Calculated properties

[DFT-PBE] Ga2SSeTe, nanosheet (remark: doubtful): electron work function = 5.39 eV
[DFT-r2SCAN] Ge2Bi2Te, nanosheet: electron work function = 4.21 eV
[DFT-PBE] SnSTe, sheet (remark: doubtful): electron work function = 5.60 eV
[DFT-PBEsol] Sr2CuO2I2, nanosheet, +1% biaxial strain in its plane: electron work function = 6.31 eV
[DFT (LDA)] FeCoSeTe, nanosheet (remark: doubtful): electron work function = 3.88 eV
[rSCAN] AgGaSeTe, nanosheet, on the lattice of InGaSeTe (remark: doubtful): electron work function = 5.34 eV
[DFT-PBE] HfZrSn2Se8, nanosheet, -1.2% uniaxial strain in its plane, at right angles to a shortest lattice vector: electron work function = 5.75 eV
[DFT-PBEsol] CoCrS2I2, sheet (remark: doubtful): electron work function = 5.10 eV
[DFT-r2SCAN] AlGaCdS4, sheet (remark: doubtful): electron work function = 6.78 eV
[DFT-PBE] vanadium(IV) sulfide, nanosheet: electron work function = 5.90 eV
[DFT (LDA)] ZrTiSnTe6, nanosheet: electron work function = 5.28 eV
[DFT-PBEsol] Mo2ZrSe6, sheet (remark: doubtful): electron work function = 5.10 eV
[DFT-PBEsol] vanadium(III) oxide bromide, nanosheet: electron work function = 4.93 eV
[DFT-PBE] ZrSnSSe3, nanosheet, +3.6% uniaxial strain along a shortest lattice vector (remark: doubtful): electron work function = 6.08 eV
[DFT-PBE] La2C2IBr, nanosheet: electron work function = 4.66 eV
[DFT-PBE] carbon, nanosheet, +0.5% uniaxial strain in its plane, at right angles to a shortest lattice vector: electron work function = 4.27 eV